zincblende GaAs [F-43m], W_Ga, charge +1, spin 1, about Td symmetry, nucleus: As with 1 W at 2.46 Å and 3 Ga at 2.49 Å, 2.46 Å from the atom with the most spin, mean of 4 alike by HSE06 (remark: the isotropic part lacks core polarization; in a test radical the isotropic part was over 25% off the all-electron value) → smallest-magnitude principal value of the ⁷⁵As hyperfine tensor -36.3 MHz, ⁷⁵As hyperfine principal component A2 (ordered by magnitude) -36.3 MHz, ⁷⁵As principal hyperfine coupling constant of largest magnitude -53.4 MHz